First-principles data

WMo3Se3Te5 [P3m1] (+3.38% [1-100]/[0001] shear strain) was studied in rev-vdW-DF2, where its ⟨dNN⟩ equals 2.653 angstrom, its shortest Te–X distance (X in the first shell) equals 2.711 angstrom and its d_max from Te to its first coordination shell equals 2.726 angstrom.